DFT results

| formula | space group | functional | remark | energy of mixing from Hg3CdSe2Te2 and Hg3CdS2Te2 in the R3m structure [meV/atom] |
|---|---|---|---|---|
| monoclinic Hg3CdSeSTe2 | Pm, no. 6 | TM | doubtful: it includes the strain energy of another functional's geometry | -0.698 |
| monoclinic Hg6Cd2SeS3Te4 | Pm, no. 6 | hybrid DFT (HSE06) | doubtful: it includes the strain energy of another functional's geometry | -2.726 |